Computed values

We ran transition-state theory on optB88-vdW//r2SCAN+rVV10 on the reaction O-H* + MoOCl4 → O-MoOCl3* + HCl at a full inhibitor layer of ethanol (bound by EtOH + OH* → C2H5O* + H2O; 3.4 per nm²), less one molecule per cell, on amorphous SiO2 with 4.1 OH/nm² (10 Pa gas pressure, 1.45 nm² cell) (remark: not checked against measurements; an unconfirmed saddle; one patch of a glass that a learned potential made; the slab has a lower form; with estimated vibrations) and found that its Arrhenius activation energy at 400 °C, relative to the adsorbed state is 0.86 eV, its log10 k_fwd (k_fwd in s⁻¹, adsorbed reactant) at 400 °C is 6.8, its base-10 logarithm of the reverse rate coefficient in s⁻¹ at 400 °C is 10.2 and its log10 of the reactive sticking coefficient at 400 °C is -3.2.
We ran transition-state theory on rev-vdW-DF2//r2SCAN+rVV10 on the reaction Ru(EtCp)2 → C14H17Ru* + H* (by C-H scission; Ru(EtCp)2 = bis(ethylcyclopentadienyl)ruthenium) at a full inhibitor layer of benzaldehyde (bound by benzaldehyde → C7H5O* + ½ H2; 2.5 per nm²) on bare Ru(0001) slab (10 Pa gas pressure, 1.57 nm² cell) (remark: not checked against measurements; the inhibitors move aside, over an unknown barrier; with estimated vibrations) and found that its Arrhenius activation energy at 250 °C, relative to the adsorbed state is 1.82 eV, its log10 k_fwd (k_fwd in s⁻¹, adsorbed reactant) at 250 °C is -4.7, its base-10 logarithm of the reverse rate coefficient in s⁻¹ at 250 °C is 11.3 and its log10 of the reactive sticking coefficient at 250 °C is -15.4.
We ran transition-state theory on optB88-vdW//r2SCAN+rVV10 on the reaction O-H* + MoO2Cl2 → O-MoO2Cl* + HCl at a full inhibitor layer of bis(dimethylamino)dimethylsilane (bound by SiMe2(NMe2)2 + H* → SiC4H12N* + C2H7N; 2.0 per nm²), less one molecule per cell, on β-Si3N4(0001) with surface group densities of 6.0 nm⁻² (OH) and 6.0 nm⁻² (NH) (10 Pa gas pressure, 1.50 nm² cell) (remark: not checked against measurements; the slab has a lower form; with estimated vibrations) and found that its Arrhenius activation energy at 400 °C, relative to the adsorbed state is 0.99 eV, its log10 k_fwd (k_fwd in s⁻¹, adsorbed reactant) at 400 °C is 5.8, its base-10 logarithm of the reverse rate coefficient in s⁻¹ at 400 °C is 7.2, its −kB d ln k_des/d(1/T) of the gaseous product at 400 °C is 0.54 eV, its log10[k_des(product) (s⁻¹)] at 400 °C is 10.8 and its log10 of the reactive sticking coefficient at 400 °C is -4.0.